| Formula | System | Functional | Remark | log10 uptake rate on Cu(111) minus log10 uptake rate on SiOCH at 150 °C | log10 uptake rate on Cu(111) minus log10 uptake rate on SiOCH at 250 °C | log10 uptake rate on Cu(111) minus log10 uptake rate on SiOCH at 350 °C |
|---|---|---|---|---|---|---|
| bare Cu(111) versus methylated amorphous SiO₂ (a model of SiOCH), with 2.8 Si-CH₃ and 1.4 OH per nm² | initial uptake of bis(cyclopentadienyl)ruthenium after the inhibitor pyridine (100 Pa; a layer with a one-molecule gap in each cell wherever it stays), p_precursor = 10 Pa | transition-state theory on r2SCAN+rVV10 (no better than guessing on published processes) | this method missed its lab check on sticking probabilities; first steps on ideal surfaces, not a film's selectivity; one patch of a glass that a learned potential made; the slab may have a lower form; this approach missed its lab check on selectivity; uptake on Cu(111) is rough; uptake on SiOCH may be too low | 7.0 | 4.9 | 11.1 |